Computed values

Q: What does r²SCAN give for rhombohedral CaTiO3 (calcium titanium trioxide) (No. 148) (remark: without LO-TO splitting)?
A: The maximum zone-center phonon frequency (no LO-TO splitting) is 704 cm⁻¹.

Q: What does r2SCAN+D3(BJ) give for monoclinic NaHClBr (No. 8) (+1.5% biaxial strain in the (100) plane) (remark: without LO-TO splitting)?
A: The maximum zone-center phonon frequency (no LO-TO splitting) is 1182 cm⁻¹.